Calculated properties

* 2H-MoSe2 (P63/mmc) with a substitutional Br_Se density of 5.0×10²⁰ cm⁻³ (1.56% of the Se sublattice), bulk layered structure, periodically repeated neutral impurities, r2SCAN+rVV10 lattice of the pure host, spin-orbit coupling not included: LAK on r2SCAN+rVV10 geometries (remark: the same calculation in HSE06 missed its lab check) calculated energy gap change of the dopant-free host with an equal number of excess electrons in a homogeneous neutralizing background 0.001 eV
* bulk Ge (Fd-3m) containing Bi_Ge defects at a site fraction of 0.781% (3.4×10²⁰ cm⁻³), non-SOC calculation, ordered array of neutral impurities, host at its undoped r2SCAN lattice constants, conduction band edge defined at L: TASK on r2SCAN geometries (remark: the same calculation in HSE06 missed its lab check; the band edge that is followed isn't the host's outermost in this method) calculated energy gap change of the dopant-free host with an equal number of excess electrons in a homogeneous neutralizing background -0.006 eV
* GaAs:Zn (F-43m, N_Zn = 8.1×10²⁰ cm⁻³, 3.7% of Ga sites), periodic neutral impurities, r2SCAN lattice of the undoped host, spin-orbit coupling neglected: HSE06 on r2SCAN geometries (remark: this method missed its lab check) calculated hole-induced band gap change in the pristine host (jellium model, equal carrier density) -0.024 eV, blue shift of the absorption edge of the undoped host at the same hole concentration in jellium 0.465 eV, optical effective mass of the undoped host with the same number of holes in a jellium background 0.404 m0, bare plasma frequency ωp of the pristine host at equal hole density in a uniform neutralising background 1.67 eV
* Si3Ge:As (P-4m2, 12.5% of Ge sites, [As] = 1.5×10²¹ cm⁻³), atomically ordered alloy, neutral dopants on a regular lattice, r2SCAN cell of the dopant-free crystal, SOC off: HSE06 on r2SCAN geometries (remark: this method missed its lab check) calculated energy gap change of the dopant-free host with an equal number of excess electrons in a homogeneous neutralizing background -0.058 eV
* Hf-doped InGaZnO4 (R3m, 25% of Ga sites substituted, 3.1×10²¹ cm⁻³), ordered uncharged dopants in a crystal with separate gallium and zinc layers, r2SCAN-optimized lattice of the undoped material, spin-orbit effects ignored: TASK on r2SCAN geometries (remark: the same calculation in HSE06 missed its lab check) calculated energy gap change of the dopant-free host with an equal number of excess electrons in a homogeneous neutralizing background -0.074 eV, optical band gap widening (undoped host, same electron concentration, jellium background) 1.866 eV, optical effective mass of the undoped host with the same number of electrons added in a jellium background 0.649 m0, bare free-carrier plasmon energy of the impurity-free host with the same number of added electrons in jellium 2.55 eV
* Si3Ge:B (P-4m2, [B] = 1.9×10²⁰ cm⁻³, 1.56% of Ge sites), atomically ordered alloy, neutral dopants on a regular lattice, r2SCAN cell of the dopant-free crystal, SOC off: r2SCAN (remark: the same calculation in HSE06 missed its lab check) calculated hole-induced band gap change in the pristine host (jellium model, equal carrier density) 0.004 eV, optical effective mass of the undoped host with the same number of holes in a jellium background 0.315 m0, bare plasma frequency ωp of the pristine host at equal hole density in a uniform neutralising background 0.908 eV
* InAs (F-43m) with Se on 6.25% of the As sites (1.1×10²¹ cm⁻³), periodic array of neutral dopants, at the undoped r2SCAN+rVV10 lattice, no spin-orbit coupling: LAK on r2SCAN geometries (remark: the same calculation in HSE06 missed its lab check) calculated energy gap change of the dopant-free host with an equal number of excess electrons in a homogeneous neutralizing background -0.014 eV
* InGaZnO4 (R3m) with Ge on 25% of the Zn sites (3.1×10²¹ cm⁻³), crystal with Ga and Zn in separate layers, periodic array of neutral dopants, at the undoped r2SCAN lattice, no spin-orbit coupling: LAK on r2SCAN geometries (remark: the same calculation in HSE06 missed its lab check) calculated energy gap change of the dopant-free host with an equal number of excess electrons in a homogeneous neutralizing background 0.035 eV, optical band gap widening (undoped host, same electron concentration, jellium background) 2.733 eV, optical effective mass of the undoped host with the same number of electrons added in a jellium background 0.771 m0, bare free-carrier plasmon energy of the impurity-free host with the same number of added electrons in jellium 3.31 eV
* aluminum-doped P6₃mc ZnO with 1.39% substitution on the zinc sublattice (5.9×10²⁰ dopant atoms/cm³), periodic neutral impurities, r2SCAN lattice of the undoped host, spin-orbit coupling neglected: r2SCAN (remark: the same calculation in HSE06 missed its lab check) calculated energy gap change of the dopant-free host with an equal number of excess electrons in a homogeneous neutralizing background -0.012 eV, optical band gap widening (undoped host, same electron concentration, jellium background) 0.947 eV, optical effective mass of the undoped host with the same number of electrons added in a jellium background 0.395 m0, bare free-carrier plasmon energy of the impurity-free host with the same number of added electrons in jellium 1.43 eV
* InP:S (F-43m, N_S = 7.3×10²⁰ cm⁻³, 3.7% of P sites), neutral dopants in a periodic supercell, lattice constants fixed at the undoped r2SCAN+rVV10 values, without SOC: TASK on r2SCAN geometries (remark: the same calculation in HSE06 missed its lab check) calculated energy gap change of the dopant-free host with an equal number of excess electrons in a homogeneous neutralizing background -0.026 eV
* 4H-SiC:B (P63mc, 0.781% of Si sites, [B] = 3.8×10²⁰ cm⁻³), ordered array of neutral impurities on hexagonal (h) sites, 4 nearest-neighbor C, pure host's r2SCAN lattice, local symmetry 3m, spin-orbit coupling neglected: r2SCAN (remark: the same calculation in HSE06 missed its lab check; another form is close in energy, and other methods may prefer it) calculated hole-induced band gap change in the pristine host (jellium model, equal carrier density) 0.010 eV, optical effective mass of the undoped host with the same number of holes in a jellium background 1.19 m0, bare plasma frequency ωp of the pristine host at equal hole density in a uniform neutralising background 0.662 eV
* InGaZnO4 (R3m) with Si on 25% of the Ga sites (3.1×10²¹ cm⁻³), crystal with Ga and Zn in separate layers, periodic array of neutral dopants, at the undoped r2SCAN lattice, no spin-orbit coupling: HSE06 on r2SCAN geometries (remark: this method missed its lab check) calculated energy gap change of the dopant-free host with an equal number of excess electrons in a homogeneous neutralizing background -0.244 eV, optical band gap widening (undoped host, same electron concentration, jellium background) 1.878 eV, optical effective mass of the undoped host with the same number of electrons added in a jellium background 0.610 m0, bare free-carrier plasmon energy of the impurity-free host with the same number of added electrons in jellium 2.63 eV
* 2H-MoSe2 (P63/mmc) with a substitutional Ta_Mo density of 3.2×10²⁰ cm⁻³ (2% of the Mo sublattice), bulk layered structure, periodically repeated neutral impurities, r2SCAN+rVV10 lattice of the pure host, spin-orbit coupling not included: LAK on r2SCAN+rVV10 geometries (remark: the same calculation in HSE06 missed its lab check) calculated hole-induced band gap change in the pristine host (jellium model, equal carrier density) 0.001 eV, optical effective mass of the undoped host with the same number of holes in a jellium background 0.945 m0, bare plasma frequency ωp of the pristine host at equal hole density in a uniform neutralising background 0.686 eV
* Si3Ge (P-4m2) with Bi on 0.694% of the Si sites (2.5×10²⁰ cm⁻³), ordered alloy, periodic array of neutral dopants, site beside 2 Si and 2 Ge, at the undoped r2SCAN lattice, site symmetry mm2, no spin-orbit coupling: TASK on r2SCAN geometries (remark: the same calculation in HSE06 missed its lab check; another form is close in energy, and other methods may prefer it) calculated energy gap change of the dopant-free host with an equal number of excess electrons in a homogeneous neutralizing background -0.010 eV
* H-substituted SnO2 (P42/mnm, 1.56% of the O sublattice, dopant concentration 8.6×10²⁰ cm⁻³), periodic neutral impurities, r2SCAN lattice of the undoped host, spin-orbit coupling neglected: HSE06 on r2SCAN geometries (remark: this method missed its lab check) calculated energy gap change of the dopant-free host with an equal number of excess electrons in a homogeneous neutralizing background -0.086 eV, optical band gap widening (undoped host, same electron concentration, jellium background) 1.238 eV, optical effective mass of the undoped host with the same number of electrons added in a jellium background 0.354 m0, bare free-carrier plasmon energy of the impurity-free host with the same number of added electrons in jellium 1.83 eV
* Sb-substituted 3C-SiC (F-43m) at a doping level of 1.8×10²¹ atoms/cm³ (3.7% of Si lattice positions), periodic neutral impurities, r2SCAN lattice of the undoped host, spin-orbit coupling neglected: HSE06 on r2SCAN geometries (remark: this method missed its lab check) calculated energy gap change of the dopant-free host with an equal number of excess electrons in a homogeneous neutralizing background -0.076 eV, optical effective mass of the undoped host with the same number of electrons added in a jellium background 0.363 m0, bare free-carrier plasmon energy of the impurity-free host with the same number of added electrons in jellium 2.61 eV
* hexagonal ZnO (P63mc) with Ti substituting for 2.78% of the Zn atoms (1.2×10²¹ cm⁻³), periodic neutral impurities, r2SCAN lattice of the undoped host, spin-orbit coupling neglected: LAK on r2SCAN geometries (remark: the same calculation in HSE06 missed its lab check) calculated energy gap change of the dopant-free host with an equal number of excess electrons in a homogeneous neutralizing background -0.022 eV, optical band gap widening (undoped host, same electron concentration, jellium background) 1.842 eV, optical effective mass of the undoped host with the same number of electrons added in a jellium background 0.561 m0, bare free-carrier plasmon energy of the impurity-free host with the same number of added electrons in jellium 2.41 eV
* GaAs:Cd (F-43m, N_Cd = 3.4×10²⁰ cm⁻³, 1.56% of Ga sites), periodic neutral impurities, r2SCAN lattice of the undoped host, spin-orbit coupling neglected: LAK on r2SCAN geometries (remark: the same calculation in HSE06 missed its lab check) calculated hole-induced band gap change in the pristine host (jellium model, equal carrier density) 0.000 eV, blue shift of the absorption edge of the undoped host at the same hole concentration in jellium 0.281 eV, optical effective mass of the undoped host with the same number of holes in a jellium background 0.411 m0, bare plasma frequency ωp of the pristine host at equal hole density in a uniform neutralising background 1.07 eV
* hexagonal ZnO (P63mc) with Si substituting for 6.25% of the Zn atoms (2.6×10²¹ cm⁻³), periodic neutral impurities, r2SCAN lattice of the undoped host, spin-orbit coupling neglected: TASK on r2SCAN geometries (remark: the same calculation in HSE06 missed its lab check) calculated energy gap change of the dopant-free host with an equal number of excess electrons in a homogeneous neutralizing background -0.279 eV, optical band gap widening (undoped host, same electron concentration, jellium background) 2.518 eV, optical effective mass of the undoped host with the same number of electrons added in a jellium background 0.665 m0, bare free-carrier plasmon energy of the impurity-free host with the same number of added electrons in jellium 3.31 eV
* P-substituted Si3Ge (P-4m2 host, Ge-site dopant fraction 12.5%, N_P = 1.5×10²¹ cm⁻³), atomically ordered alloy, neutral dopants on a regular lattice, r2SCAN cell of the dopant-free crystal, SOC off: LAK on r2SCAN geometries (remark: the same calculation in HSE06 missed its lab check) calculated energy gap change of the dopant-free host with an equal number of excess electrons in a homogeneous neutralizing background 0.001 eV
* F-43m 3C-SiC with 1.56% Te occupancy of the Si site (7.6×10²⁰ cm⁻³), periodic neutral impurities, r2SCAN lattice of the undoped host, spin-orbit coupling neglected: HSE06 on r2SCAN geometries (remark: this method missed its lab check) calculated energy gap change of the dopant-free host with an equal number of excess electrons in a homogeneous neutralizing background -0.058 eV, optical effective mass of the undoped host with the same number of electrons added in a jellium background 0.357 m0, bare free-carrier plasmon energy of the impurity-free host with the same number of added electrons in jellium 2.41 eV
* substitutionally doped 2H-MoSe2 (P63/mmc, As on Se, site fraction 6.25%, N_As = 2.0×10²¹ cm⁻³), bulk layered structure, periodically repeated neutral impurities, r2SCAN+rVV10 lattice of the pure host, spin-orbit coupling not included: r2SCAN on r2SCAN+rVV10 geometries (remark: the same calculation in HSE06 missed its lab check) calculated hole-induced band gap change in the pristine host (jellium model, equal carrier density) 0.016 eV
* Si-substituted InAs (F-43m, In-site dopant fraction 6.25%, dopant concentration 1.1×10²¹ cm⁻³), neutral dopants in a periodic supercell, lattice constants fixed at the undoped r2SCAN+rVV10 values, without SOC: LAK on r2SCAN geometries (remark: the same calculation in HSE06 missed its lab check) calculated energy gap change of the dopant-free host with an equal number of excess electrons in a homogeneous neutralizing background -0.014 eV
* F-43m 3C-SiC with 1.56% P occupancy of the Si site (7.6×10²⁰ cm⁻³), periodic neutral impurities, r2SCAN lattice of the undoped host, spin-orbit coupling neglected: TASK on r2SCAN geometries (remark: the same calculation in HSE06 missed its lab check) calculated energy gap change of the dopant-free host with an equal number of excess electrons in a homogeneous neutralizing background -0.023 eV, optical effective mass of the undoped host with the same number of electrons added in a jellium background 0.321 m0, bare free-carrier plasmon energy of the impurity-free host with the same number of added electrons in jellium 1.80 eV